First-principles data

| Formula | Symmetry | Case | Method | Result |
|---|---|---|---|---|
| ordered Zn0.5Hg0.5TiO3 | R3, no. 146 | [0001] axis strained by +2.4%, remaining dimensions unchanged | DFT (r2SCAN) | mean nearest-neighbour distance 1.939 Å; min. Ti–1NN distance 1.880 Å; longest Ti bond length in the first coordination shell 2.108 Å |
| AuCs2Br | P4/mmm, no. 123 | in the Cs2AuCl lattice | hybrid DFT (HSE06) | mean nearest-neighbour distance 3.696 Å; mean Br-site bond distance (CN = 8) 3.686 Å |
| AgLuFr2Br6 | Fm-3m, no. 225 | [110] axis strained by +1.5%, remaining dimensions unchanged | DFT (r2SCAN) | mean nearest-neighbour distance 3.004 Å; min. Ag–1NN distance 2.863 Å; longest Ag bond length in the first coordination shell 2.902 Å |
| ordered Cd0.5Hg0.5S0.5Te0.5 | Cm, no. 8 | +2.4% shear deformation between [010] and [001] | DFT (r2SCAN) | mean nearest-neighbour distance 2.618 Å; min. S–1NN distance 2.530 Å; longest S bond length in the first coordination shell 2.646 Å |
| GaCuAgIr | F-43m, no. 216 | in the IrPdCuGa lattice | DFT (r2SCAN) | mean nearest-neighbour distance 2.596 Å; mean Ag-site bond distance (CN = 8) 2.596 Å |
| Rb2InScS4 | P2/m | on the lattice of Rb2YScS4 | DFT (r2SCAN) | mean nearest-neighbour distance 2.828 Å; mean In-site bond distance (CN = 6) 2.694 Å |
| ordered HgBeS0.5Se1.5 | P3m1, no. 156 | in the Cd2Be2SSe3 lattice | DFT (r2SCAN) | mean nearest-neighbour distance 2.315 Å; mean Hg-site bond distance (CN = 4) 2.575 Å |
| RbYSnBr6 | P312 | on the lattice of RbScSnBr6 | DFT (r2SCAN) | mean nearest-neighbour distance 2.875 Å; mean Y-site bond distance (CN = 6) 2.793 Å |